Computed values

[r2SCAN+rVV10] wurtzite AlN with Gd on 16.7% of the cation sites, (0001) film at -1% biaxial strain, one quasi-random Al40Gd8N48 cell, single domain: clamped-ion piezoelectric constant e33 = -0.59 C/m², e33^int = 1.98 C/m², clamped-ion elastic constant C33 = 424 GPa
[r2SCAN+rVV10] polar orthorhombic (Pca21) Hf0.5Zr0.5O2 with uncompensated vacancies on 1.56% of the O sites, stress-free, one quasi-random Hf16Zr16O63 cell, single domain, axis 1 the long one and 3 along the polarization as counted from fluorite: clamped-ion piezoelectric constant e33 = 0.64 C/m², e33^int = -2.34 C/m², clamped-ion elastic constant C33 = 430 GPa
[r2SCAN+rVV10] polar orthorhombic (Pca21) Hf0.5Zr0.5O2 with Ca on 3.12% of the cation sites and compensating vacancies on 1.56% of the O sites, (001) film at +3% biaxial strain, one quasi-random Zr16Hf15CaO63 cell, single domain, axis 1 the long one and 3 along the polarization as counted from fluorite: clamped-ion piezoelectric constant e33 = 0.52 C/m², e33^int = -2.97 C/m², clamped-ion elastic constant C33 = 400 GPa
[r2SCAN+rVV10] polar o-Hf0.5Zr0.5O2 with 6.25% of the cations replaced by Be and 3.12% of the O sites left vacant as compensation, mechanically free, single Hf15Zr15Be2O62 SQS, monodomain, long axis as 1, polarization as 3, sign of P taken from the fluorite reference: clamped-ion piezoelectric constant e33 = 0.49 C/m², e33^int = -1.08 C/m², clamped-ion elastic constant C33 = 447 GPa